When orthorhombic S3TiY (Pnma) is calculated with r²SCAN, the atomic volume is 19.8 Å³/atom.